First-principles data

With r²SCAN+U, we obtain for BaMn3O4 (I-42m, no. 121) an E_f of -2.13 eV/atom. With PBE, we obtain for GeLaPt (P6_3/mmc, no. 194) an E_f of -1.06 eV/atom. With HSEsol, we obtain for Ba2Cl3Sb (Pnma, no. 62) an E_f of -2.23 eV/atom. Calculations on O6PbSrTi2 (R3, no. 146) with r2SCAN yield an E_f of -2.99 eV/atom. Calculations on Be2SbO2 (P21/c) with r²SCAN+rVV10 yield an E_f of -2.25 eV/atom. With PBE, we obtain for B10P2V7 (P-6m2, no. 187) an E_f of -0.79 eV/atom. With r²SCAN+U, we obtain for Ca4MnO5 (I4/mmm) an E_f of -3.01 eV/atom. With r2SCAN, we obtain for BiEuPt (P6_3/mmc, no. 194) an E_f of -0.85 eV/atom. With r2SCAN, we obtain for tetragonal Ba2CoO7Si2 an E_f of -2.90 eV/atom. Calculations on Cl3CoRb (P6_3/mmc, no. 194) with r²SCAN+rVV10 yield an E_f of -1.61 eV/atom. Calculations on BiBrPbTe2 (Pnma, no. 62) with r²SCAN+rVV10 yield an E_f of -0.52 eV/atom. Calculations on KBiFe2O5 (P2/c) with r²SCAN+U yield an E_f of -1.67 eV/atom. With PBE0, we obtain for BrF4Rb (I4/mcm, no. 140) an E_f of -1.64 eV/atom. With r2SCAN, we obtain for F6FeNaSr (P2_12_12_1, no. 19) an E_f of -3.27 eV/atom. With r²SCAN+U+rVV10, we obtain for CrO3Sr2 (Immm, no. 71) an E_f of -2.74 eV/atom. With r²SCAN+U, we obtain for AgF6FeNa2 (Fm-3m, no. 225) an E_f of -2.36 eV/atom. Calculations on Al2GeO6Pb (R-3, no. 148) with r²SCAN+rVV10 yield an E_f of -2.47 eV/atom. Calculations on FeMnO7Sr3 (I4mm, no. 107) with r²SCAN+U yield an E_f of -2.52 eV/atom. With r2SCAN, we obtain for Ac7Cl25K4 (P2_1/m, no. 11) an E_f of -2.76 eV/atom. With PBE, we obtain for Ba2CaTeO6 (Fm-3m) an E_f of -2.36 eV/atom. With r²SCAN+rVV10, we obtain for Au2CClCs4N (Cm, no. 8) an E_f of -0.80 eV/atom. Calculations on Li3PS4 (P-43m) with HSE06 yield an E_f of -1.06 eV/atom. With r2SCAN, we obtain for As2Pd6Se11 (P1, no. 1) an E_f of -0.29 eV/atom. With r2SCAN, we obtain for BeP2Si2 (I4_1/amd, no. 141) an E_f of -0.32 eV/atom.